ZnHgSSe [Pmm2], -3% biaxial strain in the (001) plane
functional: r²SCAN
maximum distance from Zn to its first-shell neighbors: 2.438 angstrom
relative change in the (001) interplanar spacing: 3.914 %

Zn3S2Se [Imm2], -2% biaxial strain in the (010) plane
functional: GGA-PBEsol
maximum distance from Zn to its first-shell neighbors: 2.427 angstrom
relative change in the (010) interplanar spacing: 1.633 %

ordered Cd0.25Zn0.75S [Pm], under biaxial strain of -2.4% in the (100) plane
functional: GGA-PBEsol
maximum distance from Zn to its first-shell neighbors: 2.332 angstrom
relative change in the (100) interplanar spacing: 1.724 %

Cd4ZnTe5 [Cm], -1.5% biaxial strain in the (001) plane
functional: GGA-PBEsol
maximum distance from Zn to its first-shell neighbors: 2.650 angstrom
relative change in the (001) interplanar spacing: 1.676 %

Ca2ZnGe3H2 [Pm], under biaxial strain of +1.6% in the (100) plane
functional: GGA-PBE
maximum distance from Zn to its first-shell neighbors: 1.752 angstrom
relative change in the (100) interplanar spacing: -1.071 %

ordered Cd0.75Zn0.25Se [Pm], +0.8% [100] uniaxial strain
functional: r²SCAN
maximum distance from Zn to its first-shell neighbors: 2.515 angstrom
avg. transverse strain εT: -0.245 %

MgCdZn2O4 [Cm], -1.5% [010] uniaxial strain
functional: GGA-PBEsol
maximum distance from Zn to its first-shell neighbors: 2.021 angstrom
avg. transverse strain εT: 0.551 %

MgZnSe2 [Cm], -0.8% biaxial strain in the (100) plane
functional: r²SCAN
maximum distance from Zn to its first-shell neighbors: 2.472 angstrom
relative change in the (100) interplanar spacing: 0.757 %

MnZnSe2 [C2/m], -1% biaxial strain in the (001) plane
functional: GGA-PBEsol
maximum distance from Zn to its first-shell neighbors: 2.638 angstrom
relative change in the (001) interplanar spacing: 0.968 %

ZnPdO2 [Pmna]
functional: GGA-PBE
maximum distance from Zn to its first-shell neighbors: 2.041 angstrom

Zn2GaAl3O8 [Cm], +3% [010] uniaxial strain
functional: GGA-PBEsol
maximum distance from Zn to its first-shell neighbors: 1.963 angstrom
avg. transverse strain εT: -1.072 %

Sc3Zn2InO8 [Cm], under biaxial strain of +0.5% in the (010) plane
functional: GGA-PBE
maximum distance from Zn to its first-shell neighbors: 2.074 angstrom
relative change in the (010) interplanar spacing: -0.473 %